| Compound | Space group | Case | Method | Computed ε(lowest unoccupied) − ε(highest occupied) [eV] |
|---|---|---|---|---|
| Cr3GaMn2S8 | R-3m, #166 | neutral chromium-site vacancy, 28-atom cell | vdW-DF | 0.000 |